Computed values

PtBaNaP (Pnma, no. 62) | DFT (PBE) | volumetric mass density 6.64 g/cc | formation energy ΔE$_{cp}$ relative to the most competing phases 65 meV/atom | E$_{coh}$ 3.77 eV per atom | density of states at the Fermi level 0.10 per eV per atom
Th$_{2}$KAsSe$_{3}$ (Cc, no. 9) | DFT (r2SCAN) | total magnetic moment per atom 0.0 μ_B/atom
Cr$_{2}$Mg$_{9}$Sb$_{2}$Se$_{7}$ (I4/mmm, no. 139) | r2SCAN+rVV10 | volumetric mass density 4.49 g/cc | formation energy ΔE$_{cp}$ relative to the most competing phases 58 meV/atom | E$_{coh}$ 3.48 eV per atom | density of states at the Fermi level 0.03 per eV per atom
MgBaLi$_{4}$Te$_{4}$ (I$\bar{4}$m2, no. 119) | DFT (r2SCAN) | calculated E$_{g}$ 1.9 eV
CoNiPS$_{3}$ (Pmn2$_{1}$, no. 31), double counting: following, kelvin: 600 | PBEsol+DMFT at 600 K | magnetic-ion contribution to the states at the poorer edge of that gap 0.0 %
AlEuCs$_{2}$O$_{4}$ (I$\bar{4}$, no. 82) | DFT (r2SCAN) | calculated E$_{g}$ 0.5 eV
lithium perchlorate (F$\bar{4}$3m, no. 216) | DFT (PBE) | volumetric mass density 1.45 g/cc | formation energy ΔE$_{cp}$ relative to the most competing phases 76 meV/atom | E$_{coh}$ 3.14 eV per atom [expt.: LiClO4 (orthorhombic, Pnma): density = 2.428 g/cm³]
Ca2FeN2 (C2/m) | DFT (r2SCAN) | calculated E$_{g}$^dir 0.91 eV